DFT results

## Si (space group Fd-3m), in compression along [100], other stresses relaxed
r2SCAN meta-GGA results
relative volume change at 0.8% compressive strain: -0.4 %
relative volume change at 2% compressive strain: -0.9 %
relative volume change at 4% compressive strain: -1.8 %
relative volume change at 6% compressive strain: -2.6 %
relative volume change at 8% compressive strain: -3.4 %
relative volume change at 10% compressive strain: -4.1 %